Calculated properties

Calculations on AuCuPt (space group Cmcm) with r²SCAN yield a ħω_p (intraband, unscreened) of 6.50 eV, a lowest bare plasma energy over all polarisations of 6.16 eV, a lowest plasmon energy of 22.44 eV, a plasmonic quality factor −ε1/ε2 at 633 nm of 0.51, a total solar absorptance of an opaque surface of 31 % and a daylight transmittance of a 10 nm film of 25 %.
Calculations on MgZn2-type Tc2Tm with r²SCAN yield a resistivity × MFP, worst axis of 12.2 ×10⁻¹⁶ Ω m².
Calculations on PtRhNiTi (space group Pmmm) with r²SCAN + spin-orbit coupling yield a magnetocrystalline anisotropy constant of 0.65 MJ/m³, a MAE of 0.22 meV per magnetic atom and a magnetization due to electron spin of 0.15 T.
Calculations on Zn8Au5Rh (space group I-4) with r²SCAN yield a L* of 90, an a* value of 1, a CIELAB b* of 2 and a metric chroma C*ab of 3.